DFT results

| Compound | Space group | System | Functional | Remark | Result |
|---|---|---|---|---|---|
| monoclinic Mn2Ag2AsS6 | C2/m, no. 12 | C2/m order with 67% unlike pairs | DFT (PBEsol) | not the ground state | electronic DOS in a window of about ±0.4 eV centered on the Fermi energy 0.534 states/eV per atom; spin polarization ratio near the Fermi energy -56.30 %; maximum local spin moment 1.672 μB |
| cubic SrWF6 | Fm-3m, no. 225 | - | WC | - | ΔE_f -2.95 eV atom⁻¹ |